DFT results

reaction CHC* → C2* + H* on Al-terminated D023-ZrAl<sub>3</sub>(110)
functional: harmonic transition-state theory on r2SCAN+rVV10//rev-vdW-DF2
remark: the same calculation in rev-vdW-DF2 missed its lab check on barriers
log10 k<sub>f</sub>(200 °C) in s⁻¹: 4.1
log10 k<sub>f</sub>(300 °C) in s⁻¹: 5.8
log10 k<sub>f</sub>(400 °C) in s⁻¹: 6.9
log10(k<sub>rev</sub>/s⁻¹) at 300 °C, per site at unit coverages: 7.7

reaction Ir(chd)* → Ir* + chd* on Ir(211), chd: 1,3-cyclohexadiene
functional: harmonic transition-state theory on rev-vdW-DF2
remark: this method missed its lab check on barriers; the barrier may be too low, as DFT didn't follow the whole path; the barrier may be far too high, as the path may not begin at the reactant's lowest pose; the saddle is mainly another motion than the bond's breaking
log10 k<sub>f</sub>(200 °C) in s⁻¹: 2.0
log10 k<sub>f</sub>(300 °C) in s⁻¹: 3.9
log10 k<sub>f</sub>(400 °C) in s⁻¹: 5.2
log10(k<sub>rev</sub>/s⁻¹) at 300 °C, per site at unit coverages: 3.2